Simulation summary

ZrNbCGe(11-20) slab (P-3m1), thickness t = 8.1 Å; HSE06 hybrid DFT; work function Φ: 3.53 eV